Calculated properties

Crystal  Space group  System  Method  Remark  Result
Ga_Si substitutional defect near the amorphous SiO₂–amorphous InGaZnO₄ interface, model 2  -  distance to interface 1 = 0.6 Å, in a-SiO₂, O coordination number 4  DFT-HSE06  one site in one model  total spin magnetisation in charge state -1 0.00 Bohr magnetons; Ga–O bond length, the shortest bond of the Ga atom, in charge state -1 1.826 angstrom; IAO charge on the gallium atom (q = -1) 1.11 e
subsurface P_i in Mo(111)  -  1.9 P atoms/nm², lowest-energy site 2.15–4.3 Å below the surface  rev-vdW-DF2  run without spin, though it may be magnetic; metastable, as a structure with a displaced host atom lies over 1 eV lower  ν_min(P) (lowest of 3 modes, fixed host) 371 cm⁻¹; vibrational wavenumber of P in the frozen host (intermediate mode of three) 384 cm⁻¹; P vib. freq. (fixed host, max. of 3 modes) 574 cm⁻¹
Ga-doped cubic ZnS (F-43m) with 3.12% of the Zn sites substituted (8.0×10²⁰ cm⁻³)  -  neutral dopants arranged periodically, fixed undoped r2SCAN cell, without spin-orbit interaction  LAK on r2SCAN geometries  not checked against measurements  doped-to-undoped conduction band velocity ratio at the filling level for one electron per dopant, corrected for supercell band folding 0.95; spectral weight of the unfolded conduction band at the level corresponding to one electron per dopant 84 %; Ga character of the conduction band at the Fermi level corresponding to one electron per dopant 1.8 %; replaced-atom character of the undoped conduction band at the energy corresponding to a filling of one electron per dopant 1.4 %
CaF₂  Fm3̄m, no. 225  hydrogen in an interstitial position (Hᵢ), N↑ − N↓ equivalent to 0 μB at q = +1 and 1 μB at q = 0  DFT-r2SCAN  one charge is never the lowest (negative U); this method missed its lab check  (+/0) thermodynamic transition level above the valence band edge 5.04 eV; (+/0) thermodynamic transition level below the conduction band edge 2.99 eV